DFT results

When Pt3Ge4 (C2/m, monoclinic) is calculated with r²SCAN, the average volume of platinum atoms by Bader partitioning is 20.0 Å³ and the average volume of germanium atoms by Bader partitioning is 15.7 Å³.

We ran r²SCAN on LaCoCuGe2 (I-4m2, tetragonal) and found that its average volume of lanthanum atoms by Bader partitioning is 21.3 Å³, its average volume of cobalt atoms by Bader partitioning is 14.5 Å³, its average volume of copper atoms by Bader partitioning is 14.4 Å³ and its average volume of germanium atoms by Bader partitioning is 19.7 Å³.

We ran r²SCAN on BaYTl2 (P4/mmm) and found that its average volume of barium atoms by Bader partitioning is 30.1 Å³, its average volume of yttrium atoms by Bader partitioning is 19.0 Å³ and its average volume of thallium atoms by Bader partitioning is 39.9 Å³.

When Ho3ReO7 (C2221, orthorhombic) is calculated with r²SCAN, the average volume of holmium atoms by Bader partitioning is 13.0 Å³, the average volume of rhenium atoms by Bader partitioning is 10.7 Å³ and the average volume of oxygen atoms by Bader partitioning is 13.2 Å³.

We ran r²SCAN on Ti5CuGa4 (P4/mmm, tetragonal) and found that its average volume of titanium atoms by Bader partitioning is 11.8 Å³, its average volume of copper atoms by Bader partitioning is 17.3 Å³ and its average volume of gallium atoms by Bader partitioning is 19.0 Å³.

We ran r2SCAN+rVV10 on MgPtF6 (C2/m) and found that its average volume of magnesium atoms by Bader partitioning is 4.6 Å³, its average volume of platinum atoms by Bader partitioning is 12.1 Å³ and its average volume of fluorine atoms by Bader partitioning is 13.5 Å³.

When Ti5Co4Zn (P4/mmm) is calculated with r²SCAN, the average volume of titanium atoms by Bader partitioning is 10.3 Å³, the average volume of cobalt atoms by Bader partitioning is 17.0 Å³ and the average volume of zinc atoms by Bader partitioning is 18.0 Å³.

We ran r2SCAN+rVV10 on KRhH2F8 (P-1, triclinic) and found that its average volume of potassium atoms by Bader partitioning is 19.5 Å³, its average volume of rhodium atoms by Bader partitioning is 9.5 Å³, its average volume of hydrogen atoms by Bader partitioning is 1.1 Å³ and its average volume of fluorine atoms by Bader partitioning is 15.1 Å³.

When MgMnRuGa (F-43m, cubic) is calculated with r²SCAN, the average volume of magnesium atoms by Bader partitioning is 5.1 Å³, the average volume of manganese atoms by Bader partitioning is 14.4 Å³, the average volume of ruthenium atoms by Bader partitioning is 23.0 Å³ and the average volume of gallium atoms by Bader partitioning is 15.2 Å³.

We ran r²SCAN on La3CrWO6S3 (P63/m, hexagonal) and found that its average volume of lanthanum atoms by Bader partitioning is 18.1 Å³, its average volume of chromium atoms by Bader partitioning is 9.0 Å³, its average volume of tungsten atoms by Bader partitioning is 9.2 Å³, its average volume of oxygen atoms by Bader partitioning is 12.4 Å³ and its average volume of sulfur atoms by Bader partitioning is 22.7 Å³.

We ran r2SCAN+rVV10 on CsLi2SbS4 (I-42m, tetragonal) and found that its average volume of cesium atoms by Bader partitioning is 33.8 Å³, its average volume of lithium atoms by Bader partitioning is 4.5 Å³, its average volume of antimony atoms by Bader partitioning is 18.7 Å³ and its average volume of sulfur atoms by Bader partitioning is 37.2 Å³.

When HfPd5In2 (I4/mmm) is calculated with r²SCAN, the average volume of hafnium atoms by Bader partitioning is 12.8 Å³, the average volume of palladium atoms by Bader partitioning is 17.5 Å³ and the average volume of indium atoms by Bader partitioning is 16.1 Å³.

We ran r2SCAN+U on Sr4CuFe3O12 (Im-3m, cubic) and found that its average volume of strontium atoms by Bader partitioning is 15.1 Å³, its average volume of copper atoms by Bader partitioning is 7.6 Å³, its average volume of iron atoms by Bader partitioning is 6.5 Å³ and its average volume of oxygen atoms by Bader partitioning is 11.7 Å³.

We ran r²SCAN on Ag2C2O5 (P1, triclinic) and found that its average volume of silver atoms by Bader partitioning is 18.9 Å³, its average volume of carbon atoms by Bader partitioning is 3.2 Å³ and its average volume of oxygen atoms by Bader partitioning is 13.1 Å³.

When Zr2PtSi2 (C2/m, monoclinic) is calculated with r²SCAN, the average volume of zirconium atoms by Bader partitioning is 14.7 Å³, the average volume of platinum atoms by Bader partitioning is 22.2 Å³ and the average volume of silicon atoms by Bader partitioning is 17.0 Å³.

When ScRu2In (Fm-3m, cubic) is calculated with r²SCAN, the average volume of scandium atoms by Bader partitioning is 9.8 Å³, the average volume of ruthenium atoms by Bader partitioning is 19.9 Å³ and the average volume of indium atoms by Bader partitioning is 15.9 Å³.

When CaGeP2 (I-42d, tetragonal) is calculated with r²SCAN, the average volume of calcium atoms by Bader partitioning is 15.1 Å³, the average volume of germanium atoms by Bader partitioning is 16.1 Å³ and the average volume of phosphorus atoms by Bader partitioning is 30.5 Å³.

When Ba2Au5Si2 (P4/mmm, tetragonal) is calculated with r²SCAN, the average volume of barium atoms by Bader partitioning is 27.6 Å³, the average volume of gold atoms by Bader partitioning is 30.9 Å³ and the average volume of silicon atoms by Bader partitioning is 14.4 Å³.

When CsAuSe2 (P4/mbm, tetragonal) is calculated with r2SCAN+rVV10, the average volume of cesium atoms by Bader partitioning is 34.7 Å³, the average volume of gold atoms by Bader partitioning is 26.1 Å³ and the average volume of selenium atoms by Bader partitioning is 32.8 Å³.

When Ni2Pd3Cu4 (C2/m) is calculated with r²SCAN, the average volume of nickel atoms by Bader partitioning is 11.2 Å³, the average volume of palladium atoms by Bader partitioning is 15.3 Å³ and the average volume of copper atoms by Bader partitioning is 11.1 Å³.

We ran r²SCAN on ErFeC2 (Amm2, orthorhombic) and found that its average volume of erbium atoms by Bader partitioning is 13.8 Å³, its average volume of iron atoms by Bader partitioning is 12.1 Å³ and its average volume of carbon atoms by Bader partitioning is 11.0 Å³.

We ran r2SCAN+rVV10 on Tl3TbTm2Se6 (C2/m) and found that its average volume of thallium atoms by Bader partitioning is 30.2 Å³, its average volume of terbium atoms by Bader partitioning is 16.9 Å³, its average volume of thulium atoms by Bader partitioning is 15.2 Å³ and its average volume of selenium atoms by Bader partitioning is 33.0 Å³.

We ran r²SCAN on Pd3Au4Zn4 (Immm, orthorhombic) and found that its average volume of palladium atoms by Bader partitioning is 16.3 Å³, its average volume of gold atoms by Bader partitioning is 18.8 Å³ and its average volume of zinc atoms by Bader partitioning is 10.9 Å³.

When V4AlSiC2 (P-6m2, hexagonal) is calculated with r²SCAN, the average volume of vanadium atoms by Bader partitioning is 9.5 Å³, the average volume of aluminum atoms by Bader partitioning is 16.7 Å³, the average volume of silicon atoms by Bader partitioning is 16.8 Å³ and the average volume of carbon atoms by Bader partitioning is 10.4 Å³.

We ran r²SCAN on La3Ag2Au9 (Immm, orthorhombic) and found that its average volume of lanthanum atoms by Bader partitioning is 21.8 Å³, its average volume of silver atoms by Bader partitioning is 18.3 Å³ and its average volume of gold atoms by Bader partitioning is 22.9 Å³.

When Li12Mo5O17 (P-1, triclinic) is calculated with r2SCAN+U, the average volume of lithium atoms by Bader partitioning is 2.9 Å³, the average volume of molybdenum atoms by Bader partitioning is 9.9 Å³ and the average volume of oxygen atoms by Bader partitioning is 13.5 Å³.

When Eu2Au3Al4Si2 (Cmmm, orthorhombic) is calculated with r²SCAN, the average volume of europium atoms by Bader partitioning is 19.5 Å³, the average volume of gold atoms by Bader partitioning is 34.5 Å³, the average volume of aluminum atoms by Bader partitioning is 8.3 Å³ and the average volume of silicon atoms by Bader partitioning is 21.8 Å³.

We ran r2SCAN+rVV10 on Cs2RbInBi2 (Ibam, orthorhombic) and found that its average volume of cesium atoms by Bader partitioning is 45.9 Å³, its average volume of rubidium atoms by Bader partitioning is 30.8 Å³, its average volume of indium atoms by Bader partitioning is 27.9 Å³ and its average volume of bismuth atoms by Bader partitioning is 60.4 Å³.

When YbAl3CmO7 (Cmm2, orthorhombic) is calculated with r²SCAN, the average volume of ytterbium atoms by Bader partitioning is 15.2 Å³, the average volume of aluminum atoms by Bader partitioning is 3.5 Å³, the ⟨V_Bader⟩(Cm) is 17.7 Å³ and the average volume of oxygen atoms by Bader partitioning is 15.7 Å³.

When BaCu3Rh4O12 (Im-3, cubic) is calculated with r2SCAN+U, the average volume of barium atoms by Bader partitioning is 18.0 Å³, the average volume of copper atoms by Bader partitioning is 9.5 Å³, the average volume of rhodium atoms by Bader partitioning is 10.8 Å³ and the average volume of oxygen atoms by Bader partitioning is 10.2 Å³.

When Pt5Cu2Ge (Pbam, orthorhombic) is calculated with r²SCAN, the average volume of platinum atoms by Bader partitioning is 16.7 Å³, the average volume of copper atoms by Bader partitioning is 10.0 Å³ and the average volume of germanium atoms by Bader partitioning is 10.9 Å³.

We ran r²SCAN on Ti2PdSb (P4/mmm) and found that its average volume of titanium atoms by Bader partitioning is 12.0 Å³, its average volume of palladium atoms by Bader partitioning is 21.1 Å³ and its average volume of antimony atoms by Bader partitioning is 23.9 Å³.